DFT results

At the DFT-PBEsol level, ZrSi4C4Sn (Cm, no. 8) shows a mean distance from the Zr site to its 4 nearest neighbours of 2.613 Å.

According to DFT (r2SCAN), ZnAl2ZrN4 (Pm, no. 6) has a mean distance from the Zr site to its 4 nearest neighbours of 2.056 Å.